crystal	symmetry	case	functional	result
tin(IV) sulfide	No. 227	temp. 300 K	r2SCAN meta-GGA	ω at 50% κph accumulation 40 cm-1; ω at 90% κph accumulation 76 cm-1
P1 Sb3 Sn2 Zn2	No. 5	-	r2SCAN+rVV10 and r2SCAN	mean optical dielectric constant 15.91